{"formula": "an O vacancy holding one H in amorphous InGaZnO4", "case": "charge -1, with H bonded to Zn at 1.66 Å, Zn at 1.75 Å, and 2.69 Å from the nearest O", "xc": "DFT-r2SCAN", "remark": "a learned potential made the glass; this method's wavenumbers just missed their lab check", "highest hydrogen mode frequency, harmonic [cm^-1]": 1469, "QB(H) [e]": -0.45}